DFT results

cubic diamond (carbon), (Hᵢ–Be_C) defect complex, charge 0, spin 1/2, about Cs symmetry / DD-PBE0 on HSE06 geometries (remark: probably depends on the cell's size) / net spin on all the Be atoms 0.07 electrons / net spin on all the C atoms 0.90 electrons / net spin on all the H atoms 0.03 electrons
4H-SiC (space group P63mc), Be on Si's site next to Cl on C's site, 4H polytype, charge 0, spin 1/2, on the hexagonal site of C and the quasi-cubic site of Si, about C1 symmetry / HSE06 / net spin on all the Be atoms 0.00 electrons / net spin on all the C atoms 0.28 electrons / net spin on all the Cl atoms 0.02 electrons / net spin on all the Si atoms 0.70 electrons